With r2SCAN meta-GGA, we obtain for triclinic Cu2Fe3S10 (P1, no. 1) a shear modulus of 87 GPa and a Young's modulus of 209 GPa.